First-principles data

DFT (LDA) run on Mg2Zn5CdSe8 (P-42m), middle one of the dopant pairs finished: calculated largest E_g near the Fermi energy = 1.125 eV, calculated E_gap (HOMO-LUMO) = 1.125 eV
hybrid DFT (HSE06) run on BaPd2Al3 (P6/mmm), copper dopant on a palladium site (Cu_Pd), substituted fraction x = 1/12 finished: electronic density of states near the Fermi level (within about 0.4 eV) = 0.512 states/eV per atom